First-principles data

Q: What does DD-PBE0 give for BeS (space group P-3m1)?
A: The calculated direct band gap is 6.457 eV.

Q: What does DD-RSH-CAM give for Au2 Hg1 S1 Se3 Si1 (space group Cm)?
A: The calculated direct band gap is 1.869 eV.

Q: What does HISS give for Al7 As6 N1 (space group R3)?
A: The calculated direct band gap is 2.536 eV.

Q: What does DFT (LDA) give for Li1 Na2 S4 Ta1 (space group P4̄2m) (uniaxially strained by +2% along [100], zero transverse strain)?
A: The calculated direct band gap is 3.185 eV.

Task: estimate the DFT (LDA) result for InTaO4 (space group Cmmm) (+2% uniaxial strain along [100], other dimensions held).
Answer: calculated direct band gap 2.399 eV

Task: estimate the rev-vdW-DF2 result for 3R-MoSSe.
Answer: calculated direct band gap 1.601 eV

Task: estimate the r2SCAN0 result for tetragonal tungsten trioxide (space group P4/nmm) (+4.5% shear deformation between [001] and [110]).
Answer: calculated direct band gap 2.792 eV, strain energy 5.573 meV/atom and stress in shear 2.902 GPa
In the lab, unstrained WO3 (P21/c) shows a smallest direct gap of 3.5 eV (direct optical gap, photoelectrochemical).

Task: estimate the GW (G0W0@HSE06) result for As1 Au1 Rb2 (space group Cmcm) (at the lattice parameters of Cs₂AuAs).
Answer: calculated direct band gap 1.729 eV